amorphous SiO₂ surface with an OH density of 4.1 nm⁻², reaction O-H* + Mo(C6H6)2 → O-Mo(C6H6)(C6H6·H)*, 1.45 nm² cell
functional: HSE06-D3(BJ)//r2SCAN+rVV10
remark: r2SCAN+rVV10 missed its lab check on barriers; a lower path may exist; one patch of a glass that a learned potential made; the slab has a lower form
activation energy E_a referenced to the adsorbed state: 1.28 eV

otherwise clean Si(001)-2×1, reaction SiH2CH3* → SiH2* + CH3* (decomposition of an adsorbed fragment; the group's CH3 moves to a surface Si atom that is bonded to its site, and its Si atom bonds to a surface Si atom that is bonded to its site) at neighbouring atoms of two dimers in one row (Si-SiH2CH3 and Si-H), 2.36 nm² cell
functional: RPBE//r2SCAN+rVV10
remark: r2SCAN+rVV10 missed its lab check on barriers; a bare dimer is flat rather than buckled in some state
forward activation energy: 1.17 eV
energy barrier of the reverse step: 1.05 eV